{"formula": "HfS2", "case": "2D form, two layers, parallel, S over Hf", "xc": "DFT-LDA", "electron affinity [eV]": 5.5}